rSCAN run on ZrSe2 (Fm-3m, cubic) finished: computed bandgap energy = 0.00 eV; vs measured: ZrSe2 (1T, P-3m1): band gap = 1.1 eV
PBE run on CoPt2Al (P3m1, trigonal), at 10 gigapascals finished: average DOS within approximately ±0.2 eV of the Fermi level = 0.937 states/eV per atom, mean Fermi speed = 3.191 10⁵ m/s, spin polarization ratio near the Fermi energy = -38.52 %, largest on-site spin moment = 1.167 μ_B